Simulation summary

| formula | system | functional | remark | result |
|---|---|---|---|---|
| bare Pt(111) | ordered monolayer of the carboxylic acid C12H25NO2 (R-COOH → RCOO* + ½ H2, R = 11-aminoundecyl) | BEEF-vdW on rev-vdW-DF2 geometries | this kind of calculation missed its lab check | SAM packing density with the lowest energy per adsorbate (3.75 vs 4.28 vs 5) 3.75 molecules/nm² |
| amorphous LaAlO3 | one Kr atom, at one cell's lowest site, centred 2.52 Å from the nearest atom of the undisturbed glass, closest contact Kr to O 2.76 Å, at rest | r2SCAN+rVV10 | a learned potential made the glass | q_Bader(Kr) 0.00 e; maximum displacement magnitude among the glass matrix atoms 0.35 angstrom; strain energy of the glass network 0.51 eV |